rhombohedral CuAlF6 (space group R-3, #148) by PBEsol+DMFT -> maximum PM-phase persistent d-shell moment 1.802 μ_B, max. instantaneous d moment 1.848 μ_B